Computed values

When Al₂Ti₃O₅ [No. 2] is calculated with r2SCAN+U, the E_f is -2.66 eV/atom. When V2Pd4Au [C2/m] (double counting: fixed, bands: r2scan, kelvin: 600) is calculated with r2SCAN+DMFT at 600 K with a fixed double counting, the magnetic-ion contribution to the states at the poorer edge of the DMFT gap (0 if there is no gap or a wide band sets it) is 0.00 %. When Tl₂PdTe₂ [No. 55] is calculated with r2SCAN+rVV10, the shear modulus is 11 GPa and the Young's modulus is 29 GPa. When Ag₅PO₄ [No. 31] is calculated with r2SCAN+rVV10, the E_f is -1.01 eV/atom. We ran r²SCAN on La₂ScNiPt₂C₄ [No. 6] and found that its volume is 15.9 Å³/atom. We ran r²SCAN on Ge₂C [No. 21] and found that its total magnetic moment per atom is 0.00 μB per atom. We ran r²SCAN on a (001)-oriented surface of Cu₂AuSn [No. 59] and found that its surface energy is 0.73 J m⁻². When W₄CrFePtCu [No. 2] is calculated with r²SCAN, the E_f is -0.03 eV/atom. When W₄S₉ [No. 160] is calculated with r2SCAN+D4, the crystal density is 6.20 g/cm³ and the energy relative to the most stable decomposition products is 118 meV atom⁻¹. We ran r²SCAN on MnFeGe₂ [No. 31] and found that its volume is 14.5 Å³/atom. When CoS₂ [No. 164] is calculated with r2SCAN+rVV10, the E_f is -0.37 eV/atom. Measurements on CoS2 (cubic, Pa-3) find a formation enthalpy of -153.1 kJ/mol, or -0.5289 eV/atom (298 K). We ran r²SCAN on Nb7Ge [P4/nmm] and found that its volume is 17.6 Å³/atom. When Zr₂Si₇ [No. 12] is calculated with r²SCAN, the volume is 19.1 Å³/atom. When SiBAsO₆ [No. 1] is calculated with r2SCAN+rVV10, the B0 is 72 GPa. We ran HSE06+D3 on CdTe [No. 61] and found that its calculated band-gap energy is 1.76 eV. As measured, CdTe (F-43m) has a band gap of 1.4 eV (p-type electrode). When Cu2Ge2MoTe5 [P312] is calculated with r2SCAN+rVV10, the total magnetic moment per atom is 0.00 μB per atom.